Computed values

compound & space group & theory & remark & formation energy per atom [eV/atom] \\
\hline
CdIn$_4$O$_8$Zn & F-43m & BLYP & - & -1.53 \\
NbO$_4$V & P-42$_1$m & DFT (PBEsol) & - & -2.62 \\
Br$_8$Ca$_3$Sn & P3m1 & rev-vdW-DF2 & - & -2.00 \\
GeSi & R3m & DFT (PBEsol) & doubtful: it includes the strain energy of another functional's geometry & 0.02 \\